Task: estimate the r2SCAN result for orthorhombic In3PdCa2 [Pmm2].
Answer: ⟨V_Bader⟩(Ca) 14.8 Å³, ⟨V_Bader⟩(Pd) 28.4 Å³ and ⟨V_Bader⟩(In) 31.0 Å³

Task: estimate the r2SCAN result for orthorhombic HfCuNaS3 [Cmcm].
Answer: ⟨V_Bader⟩(Na) 9.7 Å³, ⟨V_Bader⟩(Cu) 12.3 Å³, ⟨V_Bader⟩(Hf) 12.2 Å³ and ⟨V_Bader⟩(S) 27.2 Å³

Q: What does r2SCAN give for cubic SnFe4P12 [Im-3]?
A: The ⟨V_Bader⟩(Fe) is 10.1 Å³, the ⟨V_Bader⟩(Sn) is 17.5 Å³ and the ⟨V_Bader⟩(P) is 15.2 Å³.

Task: estimate the r2SCAN+rVV10 result for Ca2Au2BiSb [Pm].
Answer: ⟨V_Bader⟩(Ca) 14.0 Å³, ⟨V_Bader⟩(Au) 29.1 Å³, ⟨V_Bader⟩(Bi) 36.5 Å³ and ⟨V_Bader⟩(Sb) 34.5 Å³

Q: What does r2SCAN give for Ba5AgGa2 [I4/mcm]?
A: The ⟨V_Bader⟩(Ba) is 37.8 Å³, the ⟨V_Bader⟩(Ag) is 54.4 Å³ and the ⟨V_Bader⟩(Ga) is 40.5 Å³.

Task: estimate the r2SCAN result for orthorhombic Co2ScCP [Cmcm].
Answer: ⟨V_Bader⟩(Sc) 9.7 Å³, ⟨V_Bader⟩(Co) 10.5 Å³, ⟨V_Bader⟩(C) 11.9 Å³ and ⟨V_Bader⟩(P) 15.1 Å³

Q: What does r2SCAN+rVV10 give for C13H12N4O7 [P-1]?
A: The ⟨V_Bader⟩(C) is 9.1 Å³, the ⟨V_Bader⟩(H) is 5.0 Å³, the ⟨V_Bader⟩(O) is 16.2 Å³ and the ⟨V_Bader⟩(N) is 10.5 Å³.

Q: What does r2SCAN+U give for monoclinic CeBaCl5 [C2/c]?
A: The ⟨V_Bader⟩(Ba) is 26.9 Å³, the ⟨V_Bader⟩(Ce) is 19.2 Å³ and the ⟨V_Bader⟩(Cl) is 29.1 Å³.

Q: What does r2SCAN+U give for triclinic CdMn2P4O14 [P-1]?
A: The ⟨V_Bader⟩(Cd) is 15.2 Å³, the ⟨V_Bader⟩(Mn) is 7.9 Å³, the ⟨V_Bader⟩(P) is 2.8 Å³ and the ⟨V_Bader⟩(O) is 14.8 Å³.

Task: estimate the r2SCAN+U result for rhombohedral NaFe3C4O12 [R32].
Answer: ⟨V_Bader⟩(Na) 8.4 Å³, ⟨V_Bader⟩(Fe) 8.9 Å³, ⟨V_Bader⟩(C) 2.9 Å³ and ⟨V_Bader⟩(O) 13.3 Å³

Q: What does r2SCAN give for rhombohedral Co17Hf2 [R-3m]?
A: The ⟨V_Bader⟩(Hf) is 13.6 Å³ and the ⟨V_Bader⟩(Co) is 11.8 Å³.

Q: What does r2SCAN+rVV10 give for monoclinic Sn2AgCaSe4 [P2/m]?
A: The ⟨V_Bader⟩(Ag) is 20.6 Å³, the ⟨V_Bader⟩(Ca) is 13.4 Å³, the ⟨V_Bader⟩(Sn) is 21.6 Å³ and the ⟨V_Bader⟩(Se) is 30.3 Å³.

Q: What does r2SCAN+rVV10 give for orthorhombic NiSr3P2 [Pnma]?
A: The ⟨V_Bader⟩(Sr) is 20.5 Å³, the ⟨V_Bader⟩(Ni) is 18.9 Å³ and the ⟨V_Bader⟩(P) is 34.1 Å³.

Q: What does r2SCAN+rVV10 give for monoclinic TiSc2Cs2Se6 [C2/m]?
A: The ⟨V_Bader⟩(Cs) is 36.4 Å³, the ⟨V_Bader⟩(Sc) is 10.7 Å³, the ⟨V_Bader⟩(Ti) is 9.9 Å³ and the ⟨V_Bader⟩(Se) is 34.6 Å³.

Q: What does r2SCAN+U give for tetragonal TiHfMnO6 [P42nm]?
A: The ⟨V_Bader⟩(Mn) is 6.8 Å³, the ⟨V_Bader⟩(Hf) is 9.8 Å³, the ⟨V_Bader⟩(Ti) is 6.9 Å³ and the ⟨V_Bader⟩(O) is 12.2 Å³.

Task: estimate the r2SCAN+U result for Mn3Ga2O8 [C2/m].
Answer: ⟨V_Bader⟩(Mn) 7.7 Å³, ⟨V_Bader⟩(Ga) 8.0 Å³ and ⟨V_Bader⟩(O) 12.8 Å³